First-principles data

crystal & space group & lab value & method & result \\
\hline
monoclinic Nd4Cu(TeO3)5Cl3 & C2 & - & r2SCAN shifted to the HSE06 gap & zero-frequency electronic refractive index 1.99; high-frequency dielectric constant 3.96; real refractive index (589 nm) 2.04; birefringence Δn at long wavelengths 0.030; 589 nm birefringence 0.041; Abbe number V_d 23 \\
trigonal RbTa(PO4)2 & P-3 & - & r2SCAN shifted to the HSE06 gap & zero-frequency electronic refractive index 1.67; high-frequency dielectric constant 2.79; real refractive index (589 nm) 1.70; birefringence Δn at long wavelengths 0.014; 589 nm birefringence 0.014; Abbe number V_d 37 \\
monoclinic CuAl2Se3I & Cm & - & r2SCAN+rVV10 shifted to the HSE06 gap & zero-frequency electronic refractive index 2.38; high-frequency dielectric constant 5.66; real refractive index (589 nm) 2.51; birefringence Δn at long wavelengths 0.065; 589 nm birefringence 0.075; energy at which direct absorption first reaches 1 per micrometre 2.84 eV \\
cotunnite hafnium(IV) oxide & Pnma & HfO2 (phase not stated): refractive index 1.95 (infrared), electronic permittivity 4 (from refractive index squared) & r2SCAN shifted to the HSE06 gap & zero-frequency electronic refractive index 2.22; high-frequency dielectric constant 4.94; real refractive index (589 nm) 2.26; birefringence Δn at long wavelengths 0.025; 589 nm birefringence 0.027; Abbe number V_d 49 \\
CaGeO3 & P-1 & - & r2SCAN shifted to the HSE06 gap & zero-frequency electronic refractive index 1.74; high-frequency dielectric constant 3.02; real refractive index (589 nm) 1.76; birefringence Δn at long wavelengths 0.011; 589 nm birefringence 0.012; Abbe number V_d 49 \\
double perovskite Sr2LuBiO6 & - & - & r2SCAN shifted to the HSE06 gap & zero-frequency electronic refractive index 2.01; high-frequency dielectric constant 4.04; real refractive index (589 nm) 2.07; birefringence Δn at long wavelengths 0.011; 589 nm birefringence 0.012; Abbe number V_d 22 \\
YbCN2 & Pnma & - & r2SCAN shifted to the HSE06 gap + SOC & zero-frequency electronic refractive index 2.46; high-frequency dielectric constant 6.07; real refractive index (589 nm) 3.24; birefringence Δn at long wavelengths 0.429; 589 nm birefringence 0.525; energy at which direct absorption first reaches 1 per micrometre 2.14 eV \\
triclinic ScAl2B28 & P1 & - & r2SCAN shifted to the HSE06 gap & zero-frequency electronic refractive index 3.67; high-frequency dielectric constant 13.5; real refractive index (589 nm) 3.25; birefringence Δn at long wavelengths 0.521; 589 nm birefringence 0.470; energy at which direct absorption first reaches 1 per micrometre 0.77 eV \\
C12H24CdN10O10 & P-1 & - & r2SCAN+rVV10 shifted to the HSE06 gap & zero-frequency electronic refractive index 1.70; high-frequency dielectric constant 2.88; real refractive index (589 nm) 1.73; birefringence Δn at long wavelengths 0.332; 589 nm birefringence 0.373; Abbe number V_d 28 \\
tetragonal aluminium thiophosphate & I-4 & - & r2SCAN shifted to the HSE06 gap & zero-frequency electronic refractive index 2.22; high-frequency dielectric constant 4.93; real refractive index (589 nm) 2.30; birefringence Δn at long wavelengths 0.055; 589 nm birefringence 0.056; Abbe number V_d 21 \\
monoclinic Ca2Ag3AsO6 & C2/m & - & r2SCAN shifted to the HSE06 gap & zero-frequency electronic refractive index 2.13; high-frequency dielectric constant 4.54; real refractive index (589 nm) 2.23; birefringence Δn at long wavelengths 0.038; 589 nm birefringence 0.071; energy at which direct absorption first reaches 1 per micrometre 3.06 eV \\
triclinic C13H13NO3 & P-1 & - & r2SCAN+rVV10 shifted to the HSE06 gap & zero-frequency electronic refractive index 1.79; high-frequency dielectric constant 3.19; real refractive index (589 nm) 1.84; birefringence Δn at long wavelengths 0.421; 589 nm birefringence 0.497; Abbe number V_d 17 \\